DFT results

crystal  method  remark  d(ad–Cu), shortest, most stable site [Å]  vertical adatom height in the most favourable adsorption site, referenced to the clean surface's outermost atom [Å]  net Bader charge at the lowest-energy adsorption site [e]  adatom spin moment magnitude (Hirshfeld) at the preferred adsorption site [Bohr magnetons]
isolated iridium adatom on the (110) surface of copper subjected to 1.5% tensile biaxial strain  r²SCAN+rVV10  the adatom is metastable, as it's lower once it enters or rearranges the surface  2.40  1.14  -0.56  0.28